AgCuZn$_{4}$ (C2/m, No. 12), -1.5% equibiaxial strain in (100) by GGA-PBEsol => atomic volume 14 Å3/atom